Computed values

Task: estimate the r2SCAN+rVV10 result for C8H6ClN3O2S4 in P-1, triclinic.
Answer: elastic constant C24 -1.0 GPa, elastic constant C25 1.2 GPa, elastic constant C26 -6.4 GPa, elastic constant C34 -0.4 GPa, elastic constant C35 3.4 GPa and elastic constant C36 -4.1 GPa

Q: What does r2SCAN give for Sr3Ga3Al8 in Immm, orthorhombic?
A: The elastic constant C11 is 91.0 GPa, the elastic constant C12 is 41.5 GPa, the elastic constant C13 is 30.2 GPa, the elastic constant C22 is 80.3 GPa, the elastic constant C23 is 31.3 GPa and the elastic constant C33 is 84.4 GPa.

Task: estimate the r2SCAN result for Li4TcH5 in I4/m, tetragonal.
Answer: elastic constant C16 -12.2 GPa

Task: estimate the r2SCAN result for NaMnSb in P4/nmm, tetragonal.
Answer: elastic constant C11 74.3 GPa, elastic constant C12 6.0 GPa, elastic constant C13 18.4 GPa, elastic constant C33 55.8 GPa, elastic constant C44 17.5 GPa and elastic constant C66 18.1 GPa

Task: estimate the r2SCAN result for Ca4In3Ge in Pmm2, orthorhombic.
Answer: elastic constant C44 14.3 GPa, elastic constant C55 33.1 GPa and elastic constant C66 36.8 GPa

Q: What does r2SCAN+U give for Tutton salt Tl2Ni(SeO4)2·6H2O?
A: The elastic constant C11 is 37.0 GPa, the elastic constant C12 is 20.1 GPa, the elastic constant C13 is 24.1 GPa, the elastic constant C22 is 46.1 GPa, the elastic constant C23 is 17.0 GPa and the elastic constant C33 is 48.2 GPa.

Task: estimate the r2SCAN result for ScZr2Rh9 in P4/mmm.
Answer: elastic constant C11 319 GPa, elastic constant C12 173 GPa, elastic constant C13 171 GPa, elastic constant C33 318 GPa, elastic constant C44 142 GPa and elastic constant C66 142 GPa

Task: estimate the r2SCAN+U result for Bi17W3O33 in P1, triclinic.
Answer: elastic constant C24 -2.1 GPa, elastic constant C25 9.7 GPa, elastic constant C26 -0.7 GPa, elastic constant C34 -2.7 GPa, elastic constant C35 1.9 GPa and elastic constant C36 1.0 GPa

Task: estimate the r2SCAN result for ScHfAu in P4mm.
Answer: elastic constant C11 169 GPa, elastic constant C12 68.3 GPa, elastic constant C13 90.3 GPa, elastic constant C33 138 GPa, elastic constant C44 64.7 GPa and elastic constant C66 51.4 GPa

Q: What does r2SCAN give for LaMoAsO in P4/nmm, tetragonal?
A: The elastic constant C11 is 168 GPa, the elastic constant C12 is 126 GPa, the elastic constant C13 is 65.9 GPa, the elastic constant C33 is 141 GPa, the elastic constant C44 is 47.0 GPa and the elastic constant C66 is 71.4 GPa.

Task: estimate the r2SCAN result for Pd5Cu2Au5 in C2/m, monoclinic.
Answer: elastic constant C44 72.1 GPa, elastic constant C55 58.8 GPa, elastic constant C66 61.8 GPa, elastic constant C15 3.1 GPa, elastic constant C25 -2.5 GPa and elastic constant C35 5.6 GPa

Task: estimate the r2SCAN result for ScW2Mn9 in C2.
Answer: elastic constant C44 77.4 GPa, elastic constant C55 70.4 GPa, elastic constant C66 77.3 GPa, elastic constant C15 -1.6 GPa, elastic constant C25 -0.3 GPa and elastic constant C35 -1.6 GPa